Compound; Case; Method; Remark; Result
unpassivated Si(100) reconstructed into asymmetric dimers with p(2×2) periodicity; "band of the rock of CH2 bonded to C and N (mixed with the rock of CH3 bonded to C; 4 modes per cell) at the reacting site after the step Hf(NEtMe)4 → Hf(NEtMe)3* + NEtMe*, cell area 1.2 nm²"; DFT (PBEsol); "not checked against measurements; the product may have lower forms; rough, from few k-points"; infrared intensity (per cell, summed over both in-plane directions) 28 km/mol
OH-terminated amorphous SiO2 (4.1 OH nm⁻²); "band of the O-H stretch of hydrogen-bonded OH bonded to Si (the highest in wavenumber of 3 such; one mode per cell) at the reacting site before the step O-H* + O-Hf(C5H5)(NMe2)2* → (O)2Hf(C5H5)(NMe2)* + HNMe2 (earlier: HfCp(NMe2)3 binds at O-H and loses NMe2 as HNMe2), cell area 1.5 nm²"; DFT (PBEsol); "not checked against measurements; one small patch, and a learned potential made the glass"; infrared intensity (per cell, field normal to the surface) 53 km/mol
β-Si3N4(0001) covered with NH2 (6.0 nm⁻²) and NH (6.0 nm⁻²); "band of the Si-C stretch of CH3 bonded to Si (mixed with the skeletal bend at Si bonded to C and three N; the higher in wavenumber of 2 such; one mode per cell) at the reacting site after the step N-H* + SiMe2(NMe2)2 → N-SiMe(NMe2)2* + CH4, cell area 1.5 nm²"; rev-vdW-DF2; "not checked against measurements; the product may have lower forms"; infrared intensity (per cell, field normal to the surface) 1.1 km/mol